Computed values

single SnSe sheet adopting the SnS crystal structure, at -2% strain along the armchair axis with the other axis held, relaxed from a polar start by r2SCAN meta-GGA (remark: not checked against measurements) => 2D normal stress along the armchair axis (tension positive, compression negative) -0.33 N/m, in-plane 2D stress along zigzag (negative if compressive) -0.39 N/m
reaction MoH2Cp2* → MoH2(cyclo[CCHCHCHCH])(Cp)* + H* on Mo(110) precovered with 4.6 NH per nm², 1.75 nm² cell by rev-vdW-DF2 => r(C···H) of the scissile bond in the transition structure 1.53 Å, abs(ν_imag) at the TS, rigid slab 1126 cm⁻¹, q_ads(TS), net Bader charge -1.71 e, ΔE_ZPE‡ for the forward reaction -0.17 eV